Within PET-OMAD-S (machine-learned potential), a two-dimensional crystal of MoSSe (Pnnm) (1 layer) (remark: doubtful: it includes the strain energy of another functional's geometry) is found to have a heat of formation of -0.84 eV per atom.